Y3Ag4SnS8 [R-3m] / r2SCAN / formation energy -1.22 eV per atom